{"formula": "ScAlCO", "sg": "P63mc", "xc": "DFT-HSE06", "theoretical energy gap [eV]": 2.18}
{"formula": "Zr3O3N2", "sg": "Cmcm", "case": "start: HSE06", "xc": "GW (G0W0@HSE06)", "theoretical energy gap [eV]": 4.73}
{"formula": "Sr2F5", "sg": "Ibam", "xc": "DFT-r2SCAN", "theoretical energy gap [eV]": 0.00}
{"formula": "Nb₈Ga", "sg": "Fmmm", "xc": "DFT-r2SCAN", "theoretical energy gap [eV]": 0.00}